First-principles data

CaFeNiO6Y in Pc, #7 | r²SCAN+U | hole effective mass in the lightest direction 0.34 mₑ | maximum eigenvalue of the hole effective-mass tensor 0.80 mₑ | hole density-of-states effective mass 0.71 mₑ | separation ΔE between the top valence band and the next lower band at the hole band edge 0.06 eV | minimum splitting between the top two valence bands near the VBM 0.00 eV | energy separation between the VBM and the opposite-spin valence band edge 0.71 eV